{"compound": "tetragonal ordered Ni3Ga0.5Al0.5", "space_group": "P4/mmm, no. 123", "method": "r2SCAN meta-GGA", "total magnetic moment per atom [μB per atom]": 0.2}
{"compound": "Sr2CuHfSe5", "space_group": "Cmc21", "method": "r2SCAN+rVV10", "mean atoms-in-molecules (AIM) charge on Sr [e]": 1.51, "mean atoms-in-molecules (AIM) charge on Cu [e]": 0.41, "mean atoms-in-molecules (AIM) charge on Hf [e]": 2.10, "mean atoms-in-molecules (AIM) charge on Se [e]": -1.10}
{"compound": "trigonal Ni13ZnGe8", "space_group": "P3121, no. 152", "method": "r2SCAN meta-GGA", "Fermi-level density of states [per eV per atom]": 0.46}
{"compound": "tetragonal LaY2AlO", "space_group": "P4/mmm, no. 123", "method": "r2SCAN meta-GGA", "average interband ε₂ between 800 and 2500 nm": 19}
{"compound": "cubic La6Mg23N", "space_group": "Fm-3m, no. 225", "method": "r2SCAN meta-GGA", "shear modulus [GPa]": 26.1, "tensile modulus [GPa]": 64.6, "Poisson's ratio (μ)": 0.24, "mass density [g cm⁻³]": 3.07, "bulk modulus under hydrostatic loading [GPa]": 41.4, "AU": 0.45}
{"compound": "tetragonal Cu2FeSiS4", "space_group": "I-42m, no. 121", "method": "r2SCAN meta-GGA", "total magnetic moment per atom [μB per atom]": 0.0}
{"compound": "orthorhombic Cr2Pd6Au", "space_group": "Fmmm, no. 69", "method": "r2SCAN meta-GGA", "shear modulus [GPa]": 56.8, "tensile modulus [GPa]": 153, "Poisson's ratio (μ)": 0.34, "mass density [g cm⁻³]": 11.5, "bulk modulus under hydrostatic loading [GPa]": 164, "AU": 1.2}
{"compound": "trigonal Rb2LiGaCl6", "space_group": "P-3m1, no. 164", "method": "HSE06 hybrid DFT", "calculated Eg [eV]": 4.7}
{"compound": "orthorhombic Ag2AlF5", "space_group": "Cmcm, no. 63", "method": "r2SCAN with spin–orbit coupling", "spin-orbit-induced spin splitting in the valence band [meV]": 0.00, "linear spin-splitting coefficient for holes [eV Å]": 0.00, "CB spin splitting [meV]": 0.00, "spin-splitting coefficient αCB [eV Å]": 0.00}
{"compound": "Sc2TiMnSi2", "space_group": "P-4m2", "method": "r2SCAN meta-GGA", "shortest Mn–Si distance [Å]": 2.61, "shortest Ti–Si distance [Å]": 2.61, "shortest Sc–Si distance [Å]": 2.80}
{"compound": "rhombohedral Mg2Au4ZnGe", "space_group": "R-3m, no. 166", "method": "r2SCAN meta-GGA", "reflectance (λ = 450 nm) [%]": 78, "reflectance (λ = 550 nm) [%]": 76, "reflectance (λ = 633 nm) [%]": 73, "reflectance (λ = 650 nm) [%]": 73}
{"compound": "orthorhombic Ca4Cu3Ag", "space_group": "Pmm2, no. 25", "method": "r2SCAN meta-GGA", "shear modulus [GPa]": 19.1, "tensile modulus [GPa]": 49.4, "Poisson's ratio (μ)": 0.29, "mass density [g cm⁻³]": 3.89, "bulk modulus under hydrostatic loading [GPa]": 39.5, "AU": 0.31}